Computed values

Fe3InSn5 in P6/mmm, hexagonal / r2SCAN meta-GGA / spectral extent of optical hyperbolicity: 0.00 eV / avg. Im ε_inter for λ from 800 to 2500 nm: 44
Au2BaMg4 in P4_2/mnm, tetragonal / r2SCAN meta-GGA / reflectivity for light of wavelength 450 nm: 69 % / reflectivity for light of wavelength 550 nm: 72 % / reflectivity for light of wavelength 633 nm: 71 % / reflectivity for light of wavelength 650 nm: 71 %